DFT results

With DFT-PBE, we obtain for Mn2NCl (P3m1) (remark: doubtful) a heat of formation of -0.33 eV/atom.
Calculations on MgSiAs2 (Pna21) with DFT-PBEsol yield a heat of formation of -0.28 eV/atom.
With DFT-PBEsol, we obtain for Ni2MoTiSi4 (P2/m) (remark: doubtful: it includes the strain energy of another functional's geometry) a heat of formation of -0.48 eV/atom.
With DFT-PBE, we obtain for Nb5Mn5Si6 (P31m) a heat of formation of -0.42 eV/atom.
With SCAN, we obtain for ordered Cd0.2Hg0.8Te (I-4m2) (remark: doubtful: it includes the strain energy of another functional's geometry) a heat of formation of -0.20 eV/atom.
Calculations on ordered ReS0.5Se1.5 (P3m1) with DFT-PBEsol (remark: doubtful: it includes the strain energy of another functional's geometry) yield a heat of formation of -0.19 eV/atom.
With DFT-PBE, we obtain for Li4H3O3Cl (P21/m) a heat of formation of -1.64 eV/atom.
Calculations on NbCrS2O10 (P4) with DFT-PBEsol yield a heat of formation of -1.73 eV/atom.
Calculations on NaCd3 (Pm-3m) with PET-MAD-S 1.6 (machine-learned potential) yield a heat of formation of -0.07 eV/atom.
Calculations on SnMnN2 (P3m1) with rev-vdW-DF2 yield a heat of formation of 0.05 eV/atom.
Calculations on YGaN2 (P3m1) with DFT-PBEsol yield a heat of formation of -0.92 eV/atom.
Calculations on Ir3LaSi2 (P6/mmm) with DFT-PBEsol yield a heat of formation of -0.96 eV/atom.